Crystal  Symmetry  Case  Theory  Remark  Calculated E_LUMO − E_HOMO [eV]
Sc2SrO4  Fd-3m, no. 227  point defect Cd_{Sc}, on 1 of 8 sublattice sites  HSE06  doubtful  0.282
SnSi8C  P1  P substituting for Si (site 1 of 8), 1 in 32  HSE06  -  0.000